Calculated properties

Task: estimate the transition-state theory on r2SCAN+rVV10 result for the reaction SiH2Cl* + H* → SiH2* + HCl(g) (elimination from an adsorbed fragment; the group's Cl leaves with the other site's H, and its Si atom bonds to that site) at the two atoms of one dimer (Si-SiH2Cl and Si-H) on H/Si(001)-(2×1), H-covered everywhere but the reaction site (2.36 nm² supercell) (remark: not checked against measurements).
Answer: common logarithm of the rate constant in s⁻¹ for going from the path's initial state over the barrier at 400 °C -5.8, common logarithm of the rate constant in s⁻¹ for going from the path's initial state over the barrier at 600 °C -1.5, common logarithm of the rate constant in s⁻¹ for going from the path's initial state over the barrier at 800 °C 1.2 and common logarithm of the rate constant in s⁻¹ for going from the path's initial state over the barrier at 1000 °C 3.1